europium aluminum tantalum oxide Eu2AlTaO6 [R-3] | r2SCAN | net moment: 1.40 μB/atom
calcium nickel oxide Ca2Ni3O6 [C2/m] | r2SCAN+rVV10 | net moment: 0.00 μB/atom